According to HISS, Sc5TiIn6(001) surface [Immm] (19.9 Å thick film) has a total magnetic moment per atom of 0.28 μB/atom.

According to HSE06, Cr3Fe3GeAs2(10-10) surface [P-62m] (15.3 Å thick film) has a total magnetic moment per atom of 1.94 μB/atom.

At the TM level, a sheet of MnPtSe4 [C2/m] (1 layer) (remark: not the ground state) shows a total magnetic moment per atom of 0.50 μB/atom.

According to PBEsol, MoCo2Pt(100) surface [I-4m2] (5.5 Å thick film) has a total magnetic moment per atom of 0.57 μB/atom.

According to LDA, ZrFeNi4 [F-43m] has a total magnetic moment per atom of 0.62 μB/atom.

According to HSE06, CaCoNiGe2 [I-4m2] has a total magnetic moment per atom of 0.30 μB/atom.

According to PBEsol, cementite-type triiron boride has a total magnetic moment per atom of 1.26 μB/atom.

At the vdW-DF2 level, HfIrCoIn [Imm2] shows a total magnetic moment per atom of 0.25 μB/atom.

At the HISS level, Rb2NiCl5(100) surface [I4mm] (7.0 Å thick film) shows a total magnetic moment per atom of 0.12 μB/atom.

According to r²SCAN, the (110) surface of Hf2MnIr [P4/mmm] (9.0 Å film) has a total magnetic moment per atom of 0.41 μB/atom.

According to r²SCAN, Pd4Co3CuO8 [R-3m] has a total magnetic moment per atom of 0.10 μB/atom.

According to BEEF-vdW, LaTa2Fe3(110) surface [P4/mmm] (10.7 Å thick film) has a total magnetic moment per atom of 0.39 μB/atom.